When Nb10 Pb1 Sn1 (#12) (-2.25% uniaxial strain along [100]) is calculated with DFT (PBEsol), the volume is 18.1 Å³ per atom.
When Mo2 Ni1 Rh1 (#139) is calculated with r2SCAN meta-GGA, the volume is 13.7 Å³ per atom.